First-principles data

TaTi3V6W2 (R3m) was studied in GGA-PBEsol, where its near-Fermi-level density of states (DOS, window half-width ≈ 0.4 eV) equals 1.511 states/eV per atom, its highest zone-center phonon frequency of the computed cell equals 379.0 cm^-1 and its Ta2V3W–Ti2V3W mixing energy (R-3m endmembers as reference) equals -0.295 meV/atom.
Within SOGGA, MnRe3Al2 (Amm2) is found to have a near-Fermi-level density of states (DOS, window half-width ≈ 0.4 eV) of 0.520 states/eV per atom and a Mn2Al–Re2Al mixing energy (I4/mmm endmembers as reference) of 29.99 meV/atom.
Within r²SCAN+rVV10, N substituting for O (1-fold site) in SrFeCr2O8 (P-3) (1 in 24) is found to have a near-Fermi-level density of states (DOS, window half-width ≈ 0.4 eV) of 0.184 states/eV per atom, a spin polarization around the Fermi energy of -98.46 %, a total magnetization of the cell of 13 μB and a max. atomic spin moment m_s of 3.777 μB.
A neutral Ge vacancy (site 3 of 4) in Sn3Ge4Si5 (Cm) (24-atom cell) was studied in HSE, where its near-Fermi-level density of states (DOS, window half-width ≈ 0.4 eV) equals 0.153 states/eV per atom.
A Lu_Ir^0 center in pyrochlore Lu2Ir2O7 (44-atom supercell) was studied in r²SCAN, where its near-Fermi-level density of states (DOS, window half-width ≈ 0.4 eV) equals 0.414 states/eV per atom.
Within OFR2, a Vac_Cu^0 center in TaNi4Cu (F-43m) (24-atom supercell) is found to have a near-Fermi-level density of states (DOS, window half-width ≈ 0.4 eV) of 0.730 states/eV per atom.
Ag substituting for Ni (site 3 of 4) in Fe3Co2Ni7 (Pm) (1 in 14) was studied in MS-B86bl, where its near-Fermi-level density of states (DOS, window half-width ≈ 0.4 eV) equals 0.592 states/eV per atom, its spin polarization around the Fermi energy equals -46.86 %, its total magnetization of the cell equals 32.86 μB and its max. atomic spin moment m_s equals 2.977 μB.
A Sn_Fe center in cubic perovskite BaFeO3 (1 of 8 replaced) was studied in WC, where its near-Fermi-level density of states (DOS, window half-width ≈ 0.4 eV) equals 0.220 states/eV per atom, its spin polarization around the Fermi energy equals 0.59 %, its total magnetization of the cell equals 26.79 μB and its max. atomic spin moment m_s equals 3.343 μB.
Within GGA-PBEsol, a Zn_Fe center (next to 6 Al and 2 Ga) in Fe4GaAl3 (Pmmm) (dopant: Zn, 25%) is found to have a near-Fermi-level density of states (DOS, window half-width ≈ 0.4 eV) of 0.900 states/eV per atom, a total magnetization of the cell of 0.000 μB, a max. atomic spin moment m_s of 0.000 μB and a spin polarization around the Fermi energy of -3.01 %.
A Vac_Mg^0 center in Mg2RhAl3 (P63/mmc) (36-atom supercell) was studied in GGA-PBEsol, where its near-Fermi-level density of states (DOS, window half-width ≈ 0.4 eV) equals 0.419 states/eV per atom.
Within HSE, a W_Sc center in MgSc2Al9 (P4/mmm) (1 of 8 replaced) is found to have a near-Fermi-level density of states (DOS, window half-width ≈ 0.4 eV) of 0.330 states/eV per atom.
AgCuAu2Sn2 (Cmme) was studied in HISS, where its near-Fermi-level density of states (DOS, window half-width ≈ 0.4 eV) equals 0.261 states/eV per atom.